MnAs2O7 (P21) / r2SCAN+U / energy of formation: -1.5 eV per atom
Sc₂BiAs (#194) / r2SCAN / shear modulus: 46.1 GPa / Young's modulus: 115 GPa / Poisson ratio: 0.25 / density: 6.53 g/cm³ / hydrostatic bulk modulus: 76.4 GPa / universal anisotropy index: 0.43
Na₂HgF₆ (#58) / r2SCAN / energy of formation: -1.9 eV per atom
Y₂RuIrIn (#44) / r2SCAN / colour CIELAB (L*): 75 / colour CIELAB (a*): 0.00 / colour CIELAB (b*): -1 / colour CIELAB (C*): 1